DFT results

PBE0-D3(BJ) predicts that gaseous PI3 has a P-I distance (centre to ligand) of 2.448 Å, an intrinsic atomic orbital charge on the central P of 0.19 e and a Bader charge on the central P of 0.40 e.